melt-quenched amorphous InGaZnO4 (quench rate 270 K/ps), O atom (bonded to 2 In and 1 Ga at 2.00 to 2.15 Å), pristine structure from quench run 7 | HSE06 on r²SCAN geometries (remark: such values missed their lab check; a learned potential made the glass) | ¹⁷O NMR quadrupolar coupling parameter C_Q: 5.49 MHz